{"formula": "polar Pca2₁ HfO₂ containing Dy on 6.25% of cation sites together with compensating O-site vacancies on 1.56% of O sites", "case": "no applied stress, one quasirandom Hf₃₀Dy₂O₆₃ supercell, single-domain homogeneous reversal, Pbcm-mediated, O crossing from one side of the cation planes to the other", "xc": "HSE06 on r²SCAN+rVV10 geometries", "remark": "4f levels left out", "computed band gap (at the transition state) [eV]": 4.81}
{"formula": "wurtzite GaN with Mg on 12.5% of the cation sites and compensating vacancies on 4.17% of the N sites", "case": "stress-free, one quasi-random Ga42Mg6N46 cell", "xc": "DFT-r2SCAN", "remark": "the same calculation in HSE06 missed its lab check", "computed band gap (counting any defect levels) [eV]": 0.83}